Computed values

DyFe8CuAl2 (space group I41/amd) by GGA-PBE => a 10.09 angstrom, cell parameter along the c axis 6.374 angstrom